First-principles data

[r²SCAN+SOC] TaZr2Si2 in P4/mbm (remark: doubtful: it includes the strain energy of another functional's geometry): formation energy per atom = -0.89 eV atom⁻¹
[MS-PBEl] VNb5 in C2/m: N(E) within ~0.4 eV of EF = 1.416 states/eV per atom
[HSE06] W2NbVO10 in P4mm, W_i (q = 0) defect, 28-atom cell, from the pure elements (remark: doubtful: it includes the strain energy of another functional's geometry): energy of formation = 3.68 eV
[r²SCAN] ZnMg2Si (010) surface in Amm2, 5.8 Å film: γ_surf = 0.97 J m-2
[r²SCAN+D3(BJ)] PbAl2Br6 in R3: electron band mass = 1.65 m₀
[r²SCAN+rVV10] MoReV2S8 in Pmm2: a-axis lattice constant = 3.142 Å, b-axis length = 12.16 Å, unit-cell edge length c = 5.463 Å
[MS-PBEl] TiLaPO in P4/nmm, Zr_La defect, 1 in 8 (remark: doubtful: it includes the strain energy of another functional's geometry): ΔE_sub = 1.33 eV
[r²SCAN] AlCa2GeAs in P2_1/m: formation energy per atom = -0.90 eV atom⁻¹
[PET-OMat-S (machine-learned potential)] cubic elpasolite InKCs2Cl6 (110) surface, 15.4 Å film: γ_surf = 0.14 J m-2
[LDA] AlMg2NaSe2S2 in Fmm2: electron band mass = 0.23 m₀
[SevenNet-0 (machine-learned potential)] Cu2CoSc3 (010) surface in Cmmm, 13.4 Å film: γ_surf = 0.99 J m-2
[v2-sregTM] MoP2 in Cmc2_1, Ag_Mo defect, 12.5% Ag: N(E) within ~0.4 eV of EF = 0.285 states/eV per atom